Calculated properties

V_O with NH added, near the amorphous HfO₂/amorphous In₃GaZn₂O₈ interface (0.5 Å into the amorphous In3GaZn2O8 from interface 1) was studied in TASK (remark: one site in one model; a metastable level in HSE06; the glass itself may hold the carrier; the passivant doesn't stay bonded at the defect; includes a wider rearrangement of the stack; the same calculation in HSE06 missed its lab check), where its transition level above valence band of amorphous In3GaZn2O8 (+4/+3) equals 0.60 eV, its transition level above valence band of amorphous In3GaZn2O8 (+3/+2) equals 0.49 eV and its transition level above valence band of amorphous In3GaZn2O8 (+2/+1) equals 0.21 eV. near-interfacial V_O in an amorphous Al₂O₃/In₃GaZn₂O₈ bilayer, both layers amorphous (4.2 Å into the amorphous Al2O3 from interface 1, at a site bonded to 3 Al) was studied in HSE06 (remark: one site in one model; one charge is only metastable; not converged with the cell's size; a lower structure may be missing; this method missed its lab check), where its transition level above valence band of amorphous In3GaZn2O8 (+2/+1) equals 3.99 eV, its transition level below conduction band of amorphous In3GaZn2O8 (+2/+1) equals -1.73 eV, its transition level above valence band of amorphous Al2O3 (+2/+1) equals 4.03 eV, its transition level below conduction band of amorphous Al2O3 (+2/+1) equals 1.41 eV, its transition level above valence band of amorphous In3GaZn2O8 (+2/0) equals 3.83 eV and its transition level below conduction band of amorphous In3GaZn2O8 (+2/0) equals -1.57 eV.